Compound; Symmetry; Theory; Energy of formation [eV/atom]
Sc4CN3; No. 221; r2SCAN; -1.67
Cs2TlAs7 (cesium thallium arsenide); No. 19; r2SCAN+rVV10; -0.31
LaDyTi2O5S2; C2/m; r2SCAN; -3.20
intermetallic Rh4Zn2Ga3; No. 139; r2SCAN; -0.63